DFT results

Q: What does LDA give for ordered TaSe1.25S0.75 in No. 8 (remark: doubtful: it includes the strain energy of another functional's geometry)?
A: The energy of mixing from TaSe2 and TaS2 in the R-3m structure is -0.461 meV/atom.